Simulation summary

Compound  Space group  Functional  Remark  Highest zone-center phonon [cm-1]
AlAu5  P-62m  MACE-MPA-0 (machine-learned potential)  without LO-TO splitting  176
RhBaB  P4/nmm  PBEsol  without LO-TO splitting  527
ZnMgSe2  Pmc21  PBEsol  without LO-TO splitting  290
HgCdBeS3  P3m1  MACE-MPA-0 (machine-learned potential)  without LO-TO splitting  565
SnNi2BaSb  P4/nmm  PBEsol  without LO-TO splitting  189
Al3CoRhRu  P3m1  MACE-MPA-0 (machine-learned potential)  without LO-TO splitting  337
TaCs3O4  I-42m  PBEsol  without LO-TO splitting  818
GaAuZr  F-43m  PBEsol  without LO-TO splitting  197
LuTeH  P-6m2  SevenNet-l3i5 (machine-learned potential)  without LO-TO splitting  1206
Nb5Ti  Cmmm  PET-MAD-S 1.6 (machine-learned potential)  without LO-TO splitting  218
AcGaF6  R-3m  PBEsol  without LO-TO splitting  570
SnAuNi2  I4/mmm  PBEsol  without LO-TO splitting  220
Ti2PtAl3  P63/mmc  EAM (force field)  doubtful: it relaxed to a cell whose proportions differ from the given one's by over 8%; without LO-TO splitting  422
Zn2Mg2S3Te  Cm  PBEsol  without LO-TO splitting  367
VNbB  I4/mmm  PBEsol  without LO-TO splitting  556
ZnHgS2  Cm  MACE-MPA-0 (machine-learned potential)  without LO-TO splitting  293